rearranged form of amorphous SiO2 with F, one impact of a neutral 5 eV F atom, incident along the normal, aimed at a point 0.1 Å from the highest Si atom, on a line that passes 0.89 Å from F 0.8 Å above the top and 0.10 Å from Si 0.4 Å below the top, slab at 0 K | r²SCAN molecular dynamics (remark: one trajectory, not a mean; a learned potential made the glass) | greatest depth of the F (below the host's highest atom, negative above it): -0.71 Å | closest approach of the projectile to any F atom: 1.53 Å | closest approach of the projectile to any O atom: 1.88 Å | closest approach of the projectile to any Si atom: 1.49 Å | greatest recoil energy of any of the slab's O atoms: 0.58 eV | greatest recoil energy of any of the slab's Si atoms: 0.77 eV